Relaxed structures from a DFT study of H2 adsorbed on Al-terminated γ-TiAl(110) precovered with 7.3 I per nm²

They can include metastable forms and reference structures, such as a clean host or a free molecule. Learned potentials proposed many of the starting structures, and made any amorphous part.

A slab (Al48H2I10Ti36), relaxed in rev-vdW-DF2 with the first 48 atoms held:
96
Lattice="12.1905 0 0 -4.0635 11.2331 0 0 0 27.5" pbc="T T F"
Al 0 1.404 6
Al 4.064 1.404 6
Al 8.127 1.404 6
Al 0 4.212 6
Al 4.064 4.212 6
Al 8.127 4.212 6
Al 0 7.021 6
Al 4.064 7.021 6
Al 8.127 7.021 6
Al 0 9.829 6
Al 4.064 9.829 6
Al 8.127 9.829 6
Ti 2.032 0 7.404
Ti 6.095 0 7.404
Ti 10.159 0 7.404
Ti 2.032 2.808 7.404
Ti 6.095 2.808 7.404
Ti 10.159 2.808 7.404
Ti -2.032 5.617 7.404
Ti 2.032 5.617 7.404
Ti 6.095 5.617 7.404
Ti -2.032 8.425 7.404
Ti 2.032 8.425 7.404
Ti 6.095 8.425 7.404
Al 0 1.404 8.808
Al 4.064 1.404 8.808
Al 8.127 1.404 8.808
Al 0 4.212 8.808
Al 4.064 4.212 8.808
Al 8.127 4.212 8.808
Al 0 7.021 8.808
Al 4.064 7.021 8.808
Al 8.127 7.021 8.808
Al 0 9.829 8.808
Al 4.064 9.829 8.808
Al 8.127 9.829 8.808
Ti 2.032 0 10.212
Ti 6.095 0 10.212
Ti 10.159 0 10.212
Ti 2.032 2.808 10.212
Ti 6.095 2.808 10.212
Ti 10.159 2.808 10.212
Ti -2.032 5.617 10.212
Ti 2.032 5.617 10.212
Ti 6.095 5.617 10.212
Ti -2.032 8.425 10.212
Ti 2.032 8.425 10.212
Ti 6.095 8.425 10.212
Al 0.021 1.391 11.578
Al 0.019 4.23 11.617
Al 4.048 4.169 11.615
Al 8.123 6.962 11.609
Al 0.008 7.057 11.622
Al 4.054 7.063 11.584
Al -0.001 9.835 11.593
Al 8.148 9.789 11.613
Al 4.058 1.418 11.66
Al 8.108 1.446 11.684
Al 8.118 4.186 11.72
Al 4.066 9.872 11.682
Ti 2.055 5.696 12.945
Ti 10.244 0.023 12.989
Ti 1.988 2.751 12.99
Ti 10.281 2.792 12.974
Ti -1.969 5.634 13.004
Ti 5.97 5.577 12.954
Ti 6.085 8.346 12.984
Ti 6.023 0.089 13.068
Ti -2.09 8.323 13.142
Ti 2.09 8.491 13.076
Ti -2.098 11.201 13.091
Ti 6.056 2.834 13.347
Al -0.096 9.812 14.176
Al 7.89 9.762 14.327
Al 8.395 1.264 14.361
Al 3.836 4.233 14.391
Al 8.032 6.905 14.36
Al 4.084 7.041 14.355
Al 0.418 4.233 14.456
Al 0.115 6.994 14.491
Al 0.054 1.406 14.588
Al 3.781 1.444 14.662
Al 5.071 9.8 15.001
I 10.104 4.215 15.358
Al 6.234 5.13 15.504
I 2.122 9.953 15.622
I -2.222 9.579 15.976
I 7.087 2.539 16.345
I 4.037 5.348 17.063
I 0.242 6.741 17.125
I -0.214 1.545 17.179
I 7.851 6.547 17.16
I 3.713 1.319 17.284
I 5.243 9.689 17.56
H 9.903 3.513 19.014
H 9.474 4.087 19.242

A slab (Al48H2I10Ti36), relaxed in rev-vdW-DF2 with the first 48 atoms held:
96
Lattice="12.1905 0 0 -4.0635 11.2331 0 0 0 27.5" pbc="T T F"
Al 0 1.404 6
Al 4.064 1.404 6
Al 8.127 1.404 6
Al 0 4.212 6
Al 4.064 4.212 6
Al 8.127 4.212 6
Al 0 7.021 6
Al 4.064 7.021 6
Al 8.127 7.021 6
Al 0 9.829 6
Al 4.064 9.829 6
Al 8.127 9.829 6
Ti 2.032 0 7.404
Ti 6.095 0 7.404
Ti 10.159 0 7.404
Ti 2.032 2.808 7.404
Ti 6.095 2.808 7.404
Ti 10.159 2.808 7.404
Ti -2.032 5.617 7.404
Ti 2.032 5.617 7.404
Ti 6.095 5.617 7.404
Ti -2.032 8.425 7.404
Ti 2.032 8.425 7.404
Ti 6.095 8.425 7.404
Al 0 1.404 8.808
Al 4.064 1.404 8.808
Al 8.127 1.404 8.808
Al 0 4.212 8.808
Al 4.064 4.212 8.808
Al 8.127 4.212 8.808
Al 0 7.021 8.808
Al 4.064 7.021 8.808
Al 8.127 7.021 8.808
Al 0 9.829 8.808
Al 4.064 9.829 8.808
Al 8.127 9.829 8.808
Ti 2.032 0 10.212
Ti 6.095 0 10.212
Ti 10.159 0 10.212
Ti 2.032 2.808 10.212
Ti 6.095 2.808 10.212
Ti 10.159 2.808 10.212
Ti -2.032 5.617 10.212
Ti 2.032 5.617 10.212
Ti 6.095 5.617 10.212
Ti -2.032 8.425 10.212
Ti 2.032 8.425 10.212
Ti 6.095 8.425 10.212
Al -0.004 1.362 11.603
Al 0.002 4.188 11.577
Al -0.006 7.033 11.574
Al 4.066 9.808 11.622
Al 8.131 9.786 11.635
Al -0.013 9.891 11.604
Al 8.126 1.409 11.664
Al 4.068 1.457 11.678
Al 4.046 4.218 11.686
Al 8.149 4.212 11.658
Al 4.039 7.017 11.69
Al 8.149 6.99 11.656
Ti 2.027 0.035 13.038
Ti 6.052 0.08 13.013
Ti 1.913 2.784 12.99
Ti 10.247 2.781 12.985
Ti -1.961 5.59 13.014
Ti 1.929 5.626 12.998
Ti 6.099 5.596 12.96
Ti 6.133 8.341 13.031
Ti -1.962 8.401 12.979
Ti 1.888 8.476 13.001
Ti 6.141 2.902 13.069
Ti 6.113 11.096 13.066
Al 3.796 9.758 14.263
Al -0.071 1.38 14.432
Al 8.522 1.453 14.438
Al 0.019 4.184 14.442
Al -0.023 7.05 14.438
Al 8.473 9.758 14.364
Al -0.064 9.855 14.447
Al 3.358 4.425 14.769
Al 9.204 7.013 15.029
Al 2.871 7.133 15.049
Al 9.278 4.165 15.054
I 6.071 1.448 15.485
Al 2.375 0.74 15.604
I 6.1 5.23 15.589
I 6.077 9.385 15.706
I -0.002 5.585 16.858
I 3.224 3.068 17.059
I 0.13 0.918 17.216
I -0.279 10.202 17.222
I 8.978 3.223 17.457
I 8.703 7.473 17.524
I 3.378 7.515 17.556
H 1.868 5.072 20.021
H 1.68 4.641 20.607

A slab (Al48H2I10Ti36), relaxed in rev-vdW-DF2 with the first 48 atoms held:
96
Lattice="12.1905 0 0 -4.0635 11.2331 0 0 0 27.5" pbc="T T F"
Al 0 1.404 6
Al 4.064 1.404 6
Al 8.127 1.404 6
Al 0 4.212 6
Al 4.064 4.212 6
Al 8.127 4.212 6
Al 0 7.021 6
Al 4.064 7.021 6
Al 8.127 7.021 6
Al 0 9.829 6
Al 4.064 9.829 6
Al 8.127 9.829 6
Ti 2.032 0 7.404
Ti 6.095 0 7.404
Ti 10.159 0 7.404
Ti 2.032 2.808 7.404
Ti 6.095 2.808 7.404
Ti 10.159 2.808 7.404
Ti -2.032 5.617 7.404
Ti 2.032 5.617 7.404
Ti 6.095 5.617 7.404
Ti -2.032 8.425 7.404
Ti 2.032 8.425 7.404
Ti 6.095 8.425 7.404
Al 0 1.404 8.808
Al 4.064 1.404 8.808
Al 8.127 1.404 8.808
Al 0 4.212 8.808
Al 4.064 4.212 8.808
Al 8.127 4.212 8.808
Al 0 7.021 8.808
Al 4.064 7.021 8.808
Al 8.127 7.021 8.808
Al 0 9.829 8.808
Al 4.064 9.829 8.808
Al 8.127 9.829 8.808
Ti 2.032 0 10.212
Ti 6.095 0 10.212
Ti 10.159 0 10.212
Ti 2.032 2.808 10.212
Ti 6.095 2.808 10.212
Ti 10.159 2.808 10.212
Ti -2.032 5.617 10.212
Ti 2.032 5.617 10.212
Ti 6.095 5.617 10.212
Ti -2.032 8.425 10.212
Ti 2.032 8.425 10.212
Ti 6.095 8.425 10.212
Al 0.021 1.391 11.577
Al 0.019 4.23 11.617
Al 4.048 4.169 11.615
Al 8.123 6.962 11.609
Al 0.008 7.057 11.622
Al 4.054 7.063 11.584
Al -0.001 9.835 11.593
Al 8.148 9.789 11.613
Al 4.058 1.418 11.66
Al 8.108 1.446 11.684
Al 8.118 4.186 11.72
Al 4.066 9.872 11.682
Ti 2.054 5.696 12.945
Ti 10.244 0.023 12.988
Ti 1.988 2.752 12.99
Ti 10.281 2.792 12.974
Ti -1.969 5.634 13.004
Ti 5.969 5.577 12.954
Ti 6.084 8.346 12.985
Ti 6.023 0.09 13.068
Ti -2.09 8.324 13.142
Ti 2.09 8.491 13.076
Ti -2.098 11.202 13.091
Ti 6.056 2.835 13.348
Al -0.096 9.812 14.176
Al 7.89 9.762 14.327
Al 8.396 1.263 14.361
Al 3.836 4.234 14.391
Al 8.032 6.905 14.36
Al 4.083 7.042 14.355
Al 0.417 4.233 14.456
Al 0.115 6.995 14.491
Al 0.053 1.407 14.588
Al 3.78 1.444 14.662
Al 5.071 9.8 15.001
I 10.102 4.215 15.358
Al 6.233 5.132 15.504
I 2.122 9.953 15.622
I -2.222 9.58 15.976
I 7.085 2.538 16.341
I 4.036 5.349 17.063
I 0.241 6.741 17.124
I -0.214 1.549 17.179
I 7.851 6.548 17.16
I 3.713 1.319 17.284
I 5.243 9.69 17.56
H 9.833 3.484 19.014
H 9.388 4.043 19.247

A slab (Al48H2I10Ti36), relaxed in rev-vdW-DF2 with the first 48 atoms held:
96
Lattice="12.1905 0 0 -4.0635 11.2331 0 0 0 27.5" pbc="T T F"
Al 0 1.404 6
Al 4.064 1.404 6
Al 8.127 1.404 6
Al 0 4.212 6
Al 4.064 4.212 6
Al 8.127 4.212 6
Al 0 7.021 6
Al 4.064 7.021 6
Al 8.127 7.021 6
Al 0 9.829 6
Al 4.064 9.829 6
Al 8.127 9.829 6
Ti 2.032 0 7.404
Ti 6.095 0 7.404
Ti 10.159 0 7.404
Ti 2.032 2.808 7.404
Ti 6.095 2.808 7.404
Ti 10.159 2.808 7.404
Ti -2.032 5.617 7.404
Ti 2.032 5.617 7.404
Ti 6.095 5.617 7.404
Ti -2.032 8.425 7.404
Ti 2.032 8.425 7.404
Ti 6.095 8.425 7.404
Al 0 1.404 8.808
Al 4.064 1.404 8.808
Al 8.127 1.404 8.808
Al 0 4.212 8.808
Al 4.064 4.212 8.808
Al 8.127 4.212 8.808
Al 0 7.021 8.808
Al 4.064 7.021 8.808
Al 8.127 7.021 8.808
Al 0 9.829 8.808
Al 4.064 9.829 8.808
Al 8.127 9.829 8.808
Ti 2.032 0 10.212
Ti 6.095 0 10.212
Ti 10.159 0 10.212
Ti 2.032 2.808 10.212
Ti 6.095 2.808 10.212
Ti 10.159 2.808 10.212
Ti -2.032 5.617 10.212
Ti 2.032 5.617 10.212
Ti 6.095 5.617 10.212
Ti -2.032 8.425 10.212
Ti 2.032 8.425 10.212
Ti 6.095 8.425 10.212
Al -0.024 1.401 11.564
Al 8.141 1.363 11.614
Al -0.027 4.239 11.564
Al 8.114 4.228 11.614
Al 8.12 6.99 11.622
Al -0.01 7.073 11.639
Al 4.097 9.773 11.618
Al 8.131 9.814 11.587
Al 4.085 4.224 11.698
Al 4.082 6.981 11.742
Al -0.009 9.883 11.702
Al 4.053 1.43 11.756
Ti 10.182 2.802 12.883
Ti 10.147 5.62 12.92
Ti 1.909 0.044 13.042
Ti 1.795 2.845 13.019
Ti 6.263 2.778 13.046
Ti 1.889 5.619 13.03
Ti 6.238 8.378 13.032
Ti -2.068 8.462 13.035
Ti 2.049 8.468 12.999
Ti 2.155 11.18 13.024
Ti 6.12 11.161 12.96
Ti 6.158 5.56 13.327
Al 3.836 3.931 14.298
Al -0.156 1.437 14.433
Al 8.365 4.165 14.43
Al 4.198 9.795 14.407
Al 8.123 9.823 14.44
Al -0.195 4.21 14.454
Al 8.336 6.985 14.482
Al 8.675 1.372 14.632
Al -0.665 7.022 14.8
Al -1.026 9.881 15.035
Al 2.687 1.517 15.193
I 5.75 1.249 15.396
I 2.071 7.111 15.365
Al 5.956 7.884 15.577
I 5.186 5.191 16.239
I 11.916 0.058 16.816
I 8.738 2.727 16.982
I -0.659 5.335 17.001
I 8.055 7.321 17.267
I 4.398 9.324 17.26
I -0.29 9.578 17.477
I 2.722 2.401 17.621
H 2.509 5.88 18.915
H 2.811 6.553 19.065

A slab (Al48H2I10Ti36), relaxed in rev-vdW-DF2 with the first 48 atoms held:
96
Lattice="12.1905 0 0 -4.0635 11.2331 0 0 0 27.5" pbc="T T F"
Al 0 1.404 6
Al 4.064 1.404 6
Al 8.127 1.404 6
Al 0 4.212 6
Al 4.064 4.212 6
Al 8.127 4.212 6
Al 0 7.021 6
Al 4.064 7.021 6
Al 8.127 7.021 6
Al 0 9.829 6
Al 4.064 9.829 6
Al 8.127 9.829 6
Ti 2.032 0 7.404
Ti 6.095 0 7.404
Ti 10.159 0 7.404
Ti 2.032 2.808 7.404
Ti 6.095 2.808 7.404
Ti 10.159 2.808 7.404
Ti -2.032 5.617 7.404
Ti 2.032 5.617 7.404
Ti 6.095 5.617 7.404
Ti -2.032 8.425 7.404
Ti 2.032 8.425 7.404
Ti 6.095 8.425 7.404
Al 0 1.404 8.808
Al 4.064 1.404 8.808
Al 8.127 1.404 8.808
Al 0 4.212 8.808
Al 4.064 4.212 8.808
Al 8.127 4.212 8.808
Al 0 7.021 8.808
Al 4.064 7.021 8.808
Al 8.127 7.021 8.808
Al 0 9.829 8.808
Al 4.064 9.829 8.808
Al 8.127 9.829 8.808
Ti 2.032 0 10.212
Ti 6.095 0 10.212
Ti 10.159 0 10.212
Ti 2.032 2.808 10.212
Ti 6.095 2.808 10.212
Ti 10.159 2.808 10.212
Ti -2.032 5.617 10.212
Ti 2.032 5.617 10.212
Ti 6.095 5.617 10.212
Ti -2.032 8.425 10.212
Ti 2.032 8.425 10.212
Ti 6.095 8.425 10.212
Al 0.014 7.036 11.544
Al -0.007 1.356 11.616
Al -0.006 4.171 11.567
Al 4.055 4.216 11.634
Al 8.119 7.01 11.635
Al 4.088 9.834 11.64
Al -0.001 9.889 11.594
Al 4.058 1.441 11.66
Al 8.143 1.399 11.676
Al 8.133 4.228 11.668
Al 4.066 7.014 11.687
Al 8.124 9.81 11.672
Ti -1.943 5.629 12.916
Ti 1.926 5.598 12.925
Ti -1.913 8.429 12.908
Ti 6.074 0.057 12.977
Ti 10.229 2.744 13.029
Ti 1.912 2.774 12.993
Ti 6.109 2.901 12.981
Ti 1.912 8.448 12.978
Ti 2.029 0.036 13.079
Ti 6.115 8.351 13.111
Ti 6.102 11.186 13.105
Ti 6.094 5.64 13.297
Al 3.736 9.799 14.316
Al 0.01 4.186 14.423
Al 8.565 4.237 14.438
Al 3.872 4.272 14.365
Al 0.007 7.032 14.415
Al 8.42 7.038 14.392
Al -0.021 1.393 14.492
Al -0.042 9.833 14.484
Al 3.702 7.014 14.556
Al -3.31 9.776 14.778
Al 8.949 1.587 15.045
I 6.112 1.512 15.301
Al 2.548 0.942 15.571
I 6.058 9.663 15.617
I 6.741 5.121 16.184
I 3.353 3.293 16.835
I -0.24 5.534 16.781
I 8.991 8.186 16.994
I 3.526 7.322 17.172
I -0.004 10.37 17.195
I 0.392 1.051 17.26
I 8.952 1.732 17.644
H 1.993 5.193 19.74
H 1.862 4.806 20.371

A slab (Al48H2I10Ti36), relaxed in rev-vdW-DF2 with the first 48 atoms held:
96
Lattice="12.1905 0 0 -4.0635 11.2331 0 0 0 27.5" pbc="T T F"
Al 0 1.404 6
Al 4.064 1.404 6
Al 8.127 1.404 6
Al 0 4.212 6
Al 4.064 4.212 6
Al 8.127 4.212 6
Al 0 7.021 6
Al 4.064 7.021 6
Al 8.127 7.021 6
Al 0 9.829 6
Al 4.064 9.829 6
Al 8.127 9.829 6
Ti 2.032 0 7.404
Ti 6.095 0 7.404
Ti 10.159 0 7.404
Ti 2.032 2.808 7.404
Ti 6.095 2.808 7.404
Ti 10.159 2.808 7.404
Ti -2.032 5.617 7.404
Ti 2.032 5.617 7.404
Ti 6.095 5.617 7.404
Ti -2.032 8.425 7.404
Ti 2.032 8.425 7.404
Ti 6.095 8.425 7.404
Al 0 1.404 8.808
Al 4.064 1.404 8.808
Al 8.127 1.404 8.808
Al 0 4.212 8.808
Al 4.064 4.212 8.808
Al 8.127 4.212 8.808
Al 0 7.021 8.808
Al 4.064 7.021 8.808
Al 8.127 7.021 8.808
Al 0 9.829 8.808
Al 4.064 9.829 8.808
Al 8.127 9.829 8.808
Ti 2.032 0 10.212
Ti 6.095 0 10.212
Ti 10.159 0 10.212
Ti 2.032 2.808 10.212
Ti 6.095 2.808 10.212
Ti 10.159 2.808 10.212
Ti -2.032 5.617 10.212
Ti 2.032 5.617 10.212
Ti 6.095 5.617 10.212
Ti -2.032 8.425 10.212
Ti 2.032 8.425 10.212
Ti 6.095 8.425 10.212
Al 0 1.401 11.614
Al 8.129 4.138 11.6
Al 0.009 4.24 11.593
Al 4.062 4.216 11.633
Al 8.118 7.014 11.587
Al -0.011 7.057 11.633
Al 8.124 9.825 11.626
Al -0.04 9.862 11.648
Al 4.046 1.408 11.679
Al 8.142 1.358 11.688
Al 4.09 7.043 11.684
Al 4.094 9.841 11.693
Ti 6.156 5.512 12.938
Ti 10.14 5.584 12.88
Ti 2.004 8.533 12.876
Ti 10.205 2.769 12.99
Ti 1.994 2.895 12.989
Ti 2.006 5.715 13.029
Ti -2.082 8.423 13.041
Ti 1.994 11.22 13.03
Ti 1.979 0.015 13.057
Ti 6.106 2.702 13.082
Ti 6.185 8.411 13.119
Ti 6.172 11.187 13.148
Al 0.05 1.458 14.364
Al 8.26 4.105 14.396
Al -0.062 4.217 14.395
Al 4.013 4.184 14.405
Al 8.18 6.976 14.385
Al 8.227 9.817 14.533
Al -0.753 6.991 14.823
Al 5.043 6.922 14.999
Al 2.974 1.493 15.07
Al -1.027 9.834 15.057
Al 9.377 1.48 15.199
I 2.109 7.498 15.316
I 6.024 1.163 15.528
Al 5.495 9.786 15.466
I 8.158 5.683 16.74
I -0.263 5.259 16.926
I 4.383 5.171 17
I 7.806 9.768 17.177
I 2.175 1.948 17.47
I -0.348 9.457 17.506
I 3.981 9.541 17.584
I 9.518 2.049 17.673
H -2.3 7.416 19.627
H 9.665 6.944 20.166

A slab (Al48H2I10Ti36), relaxed in rev-vdW-DF2 with the first 48 atoms held:
96
Lattice="12.1905 0 0 -4.0635 11.2331 0 0 0 27.5" pbc="T T F"
Al 0 1.404 6
Al 4.064 1.404 6
Al 8.127 1.404 6
Al 0 4.212 6
Al 4.064 4.212 6
Al 8.127 4.212 6
Al 0 7.021 6
Al 4.064 7.021 6
Al 8.127 7.021 6
Al 0 9.829 6
Al 4.064 9.829 6
Al 8.127 9.829 6
Ti 2.032 0 7.404
Ti 6.095 0 7.404
Ti 10.159 0 7.404
Ti 2.032 2.808 7.404
Ti 6.095 2.808 7.404
Ti 10.159 2.808 7.404
Ti -2.032 5.617 7.404
Ti 2.032 5.617 7.404
Ti 6.095 5.617 7.404
Ti -2.032 8.425 7.404
Ti 2.032 8.425 7.404
Ti 6.095 8.425 7.404
Al 0 1.404 8.808
Al 4.064 1.404 8.808
Al 8.127 1.404 8.808
Al 0 4.212 8.808
Al 4.064 4.212 8.808
Al 8.127 4.212 8.808
Al 0 7.021 8.808
Al 4.064 7.021 8.808
Al 8.127 7.021 8.808
Al 0 9.829 8.808
Al 4.064 9.829 8.808
Al 8.127 9.829 8.808
Ti 2.032 0 10.212
Ti 6.095 0 10.212
Ti 10.159 0 10.212
Ti 2.032 2.808 10.212
Ti 6.095 2.808 10.212
Ti 10.159 2.808 10.212
Ti -2.032 5.617 10.212
Ti 2.032 5.617 10.212
Ti 6.095 5.617 10.212
Ti -2.032 8.425 10.212
Ti 2.032 8.425 10.212
Ti 6.095 8.425 10.212
Al 0.026 1.366 11.648
Al 4.072 1.418 11.605
Al 8.113 1.478 11.602
Al 4.043 4.178 11.608
Al 0.02 6.994 11.627
Al 4.047 7.019 11.572
Al 0.019 9.799 11.606
Al 4.045 9.848 11.571
Al 0.02 4.177 11.676
Al 8.124 4.248 11.695
Al 8.105 7.03 11.674
Al 8.121 9.817 11.746
Ti 6.127 0.065 12.902
Ti 2.034 8.434 12.942
Ti 9.979 0.019 13.016
Ti 10.176 2.784 13.015
Ti 6.028 2.889 13.028
Ti 2.086 5.603 12.959
Ti 5.948 5.639 13.049
Ti -1.998 5.679 13.049
Ti -1.967 8.329 13.03
Ti 5.967 8.419 13.013
Ti -1.858 11.134 13.043
Ti 2.075 2.638 13.154
Al -0.125 1.114 14.298
Al 4.22 1.352 14.419
Al 8.059 1.385 14.403
Al 3.944 7.016 14.426
Al 3.941 9.875 14.426
Al 3.934 4.21 14.476
Al 7.894 7.154 14.474
Al 0.491 4.342 14.567
Al 0.345 7.067 14.586
Al 0.706 9.866 14.748
Al 6.883 9.875 15.126
I 10.162 4.206 15.399
I -2.249 9.697 15.406
Al 6.423 4.797 15.593
I 1.146 2.343 16.386
I 7.467 2.5 16.832
I 3.778 8.447 16.776
I 0.622 11.174 17.087
I 4.194 4.504 17.234
I 7.778 6.561 17.204
I 0.116 6.81 17.204
I 6.893 10.586 17.615
H 1.785 3.712 19.801
H 1.134 3.973 20.07

A slab (Al48H2I10Ti36), relaxed in rev-vdW-DF2 with the first 48 atoms held:
96
Lattice="12.1905 0 0 -4.0635 11.2331 0 0 0 27.5" pbc="T T F"
Al 0 1.404 6
Al 4.064 1.404 6
Al 8.127 1.404 6
Al 0 4.212 6
Al 4.064 4.212 6
Al 8.127 4.212 6
Al 0 7.021 6
Al 4.064 7.021 6
Al 8.127 7.021 6
Al 0 9.829 6
Al 4.064 9.829 6
Al 8.127 9.829 6
Ti 2.032 0 7.404
Ti 6.095 0 7.404
Ti 10.159 0 7.404
Ti 2.032 2.808 7.404
Ti 6.095 2.808 7.404
Ti 10.159 2.808 7.404
Ti -2.032 5.617 7.404
Ti 2.032 5.617 7.404
Ti 6.095 5.617 7.404
Ti -2.032 8.425 7.404
Ti 2.032 8.425 7.404
Ti 6.095 8.425 7.404
Al 0 1.404 8.808
Al 4.064 1.404 8.808
Al 8.127 1.404 8.808
Al 0 4.212 8.808
Al 4.064 4.212 8.808
Al 8.127 4.212 8.808
Al 0 7.021 8.808
Al 4.064 7.021 8.808
Al 8.127 7.021 8.808
Al 0 9.829 8.808
Al 4.064 9.829 8.808
Al 8.127 9.829 8.808
Ti 2.032 0 10.212
Ti 6.095 0 10.212
Ti 10.159 0 10.212
Ti 2.032 2.808 10.212
Ti 6.095 2.808 10.212
Ti 10.159 2.808 10.212
Ti -2.032 5.617 10.212
Ti 2.032 5.617 10.212
Ti 6.095 5.617 10.212
Ti -2.032 8.425 10.212
Ti 2.032 8.425 10.212
Ti 6.095 8.425 10.212
Al 0.026 1.366 11.649
Al 4.072 1.419 11.605
Al 8.112 1.479 11.602
Al 4.043 4.178 11.609
Al 0.02 6.993 11.626
Al 4.047 7.019 11.572
Al 0.019 9.799 11.604
Al 4.044 9.848 11.57
Al 0.02 4.177 11.676
Al 8.124 4.249 11.695
Al 8.105 7.031 11.675
Al 8.121 9.817 11.748
Ti 6.126 0.065 12.902
Ti 2.034 8.433 12.941
Ti 9.976 0.018 13.016
Ti 10.175 2.784 13.014
Ti 6.028 2.89 13.029
Ti 2.086 5.603 12.959
Ti 5.947 5.64 13.05
Ti -1.999 5.679 13.048
Ti -1.963 8.33 13.032
Ti 5.965 8.419 13.013
Ti -1.854 11.133 13.043
Ti 2.073 2.637 13.159
Al -0.127 1.109 14.296
Al 4.222 1.352 14.421
Al 8.058 1.385 14.403
Al 3.943 7.017 14.427
Al 3.939 9.875 14.425
Al 3.934 4.21 14.477
Al 7.893 7.155 14.474
Al 0.487 4.342 14.563
Al 0.344 7.066 14.586
Al 0.691 9.866 14.736
Al 6.878 9.875 15.128
I 10.163 4.205 15.401
I -2.253 9.697 15.407
Al 6.419 4.803 15.595
I 1.153 2.34 16.375
I 7.466 2.504 16.829
I 3.779 8.449 16.776
I 0.621 11.183 17.075
I 4.189 4.503 17.235
I 7.775 6.564 17.205
I 0.105 6.83 17.206
I 6.891 10.592 17.616
H 0.944 4.317 19.54
H 1.087 3.751 20.014

A slab (Al48I10Ti36), relaxed in rev-vdW-DF2 with the first 48 atoms held:
94
Lattice="12.1905 0 0 -4.0635 11.2331 0 0 0 27.5" pbc="T T F"
Al 0 1.404 6
Al 4.064 1.404 6
Al 8.127 1.404 6
Al 0 4.212 6
Al 4.064 4.212 6
Al 8.127 4.212 6
Al 0 7.021 6
Al 4.064 7.021 6
Al 8.127 7.021 6
Al 0 9.829 6
Al 4.064 9.829 6
Al 8.127 9.829 6
Ti 2.032 0 7.404
Ti 6.095 0 7.404
Ti 10.159 0 7.404
Ti 2.032 2.808 7.404
Ti 6.095 2.808 7.404
Ti 10.159 2.808 7.404
Ti -2.032 5.617 7.404
Ti 2.032 5.617 7.404
Ti 6.095 5.617 7.404
Ti -2.032 8.425 7.404
Ti 2.032 8.425 7.404
Ti 6.095 8.425 7.404
Al 0 1.404 8.808
Al 4.064 1.404 8.808
Al 8.127 1.404 8.808
Al 0 4.212 8.808
Al 4.064 4.212 8.808
Al 8.127 4.212 8.808
Al 0 7.021 8.808
Al 4.064 7.021 8.808
Al 8.127 7.021 8.808
Al 0 9.829 8.808
Al 4.064 9.829 8.808
Al 8.127 9.829 8.808
Ti 2.032 0 10.212
Ti 6.095 0 10.212
Ti 10.159 0 10.212
Ti 2.032 2.808 10.212
Ti 6.095 2.808 10.212
Ti 10.159 2.808 10.212
Ti -2.032 5.617 10.212
Ti 2.032 5.617 10.212
Ti 6.095 5.617 10.212
Ti -2.032 8.425 10.212
Ti 2.032 8.425 10.212
Ti 6.095 8.425 10.212
Al 0.026 1.366 11.649
Al 4.072 1.419 11.605
Al 8.112 1.479 11.602
Al 4.043 4.178 11.609
Al 0.02 6.993 11.626
Al 4.047 7.019 11.572
Al 0.019 9.799 11.604
Al 4.044 9.848 11.57
Al 0.02 4.177 11.676
Al 8.124 4.249 11.695
Al 8.105 7.031 11.675
Al 8.121 9.817 11.748
Ti 6.126 0.065 12.902
Ti 2.034 8.433 12.941
Ti 9.976 0.018 13.016
Ti 10.175 2.784 13.014
Ti 6.028 2.89 13.029
Ti 2.086 5.603 12.959
Ti 5.947 5.64 13.05
Ti -1.999 5.679 13.048
Ti -1.963 8.33 13.032
Ti 5.965 8.419 13.013
Ti -1.854 11.133 13.043
Ti 2.073 2.637 13.159
Al -0.127 1.109 14.296
Al 4.222 1.352 14.421
Al 8.058 1.385 14.403
Al 3.943 7.017 14.427
Al 3.939 9.875 14.425
Al 3.934 4.21 14.477
Al 7.893 7.155 14.474
Al 0.487 4.342 14.563
Al 0.344 7.066 14.586
Al 0.691 9.866 14.736
Al 6.878 9.875 15.128
I 10.163 4.205 15.401
I -2.253 9.697 15.407
Al 6.419 4.803 15.595
I 1.153 2.34 16.375
I 7.466 2.504 16.829
I 3.779 8.449 16.776
I 0.621 11.183 17.075
I 4.189 4.503 17.235
I 7.775 6.564 17.205
I 0.105 6.83 17.206
I 6.891 10.592 17.616
